First-principles data

At the r2SCAN + Landauer transport level, the C impurity in a Σ3 [1-10](112) symmetric tilt boundary of FCC Rh (interstitial solute, N/A = 2.83 nm⁻²) (remark: this method missed its lab check on pure metals' clean boundaries; may not be converged) shows an increase in resistance-area product over the clean boundary of 0.013 fΩ m², a specific resistance (resistance × area) of 0.380 fΩ m², an average electron reflection coefficient of 46.8 % and a G/A (Landauer) of 1.230 ×10¹⁵ S/m².
At the LAK on r2SCAN geometries level, InGaZnO₄ (R3m) containing 3.1×10²¹ cm⁻³ of Ta_Zn defects (25% of Zn sites) (crystalline, separate Ga and Zn layers, periodic dopants (q = 0, site sym. m), undoped r2SCAN cell, w/o SOC) (remark: not checked against measurements; another form is close in energy, and other methods may prefer it; the valence band edge is ill-defined) shows a mean energy of the lowest majority-spin Ta d level in the conduction band (above the valence band edge) of 3.27 eV, a bottom of the lowest majority-spin Ta d level in the conduction band (above the valence band edge) of 3.09 eV, a top of the lowest majority-spin Ta d level in the conduction band (above the valence band edge) of 3.42 eV, an occupancy of the lowest majority-spin Ta d level in the conduction band of 100 % and a share on Ta of the lowest majority-spin Ta d level in the conduction band of 71 %.
At the r2SCAN+rVV10 level, the reaction Si-CH3 + NH3 → Si-NH2 + CH4 of one molecule with one Si-CH3 bond in organosilicate glass (SiCOH) with two methyl groups to three Si (modelled as Si27C18O45H54) (at one 1.83 Å bond picked for a low transition state, with the attacked Si bonded to 3 O and 1 C, and the leaving C to 3 H and 1 Si at angles of 110°, 110° and 112° to the bond) (remark: barely checked against measurements; the glass is a bond-switching model; probably about 0.2 eV too low, to judge by coupled cluster on molecules) shows a transition-state energy relative to the gas-phase molecule and pristine glass of 1.76 eV and a reaction barrier measured from the molecule's most stable state beside the bond of 1.47 eV.
At the PBEsol on HSE06 geometries level, the As vacancy (V_As) in zinc-blende GaAs (charge +2, spin 1/2, about C3v symmetry, nucleus: As with 4 Ga at 2.45 to 2.46 Å, 6.02 Å from the atom with the most spin, mean of 3 alike) (remark: this charge is never the stable one; rough, as it's sensitive to the k-mesh) shows a quadrupole coupling constant e²qQ/h of ⁷⁵As of 14.6 MHz.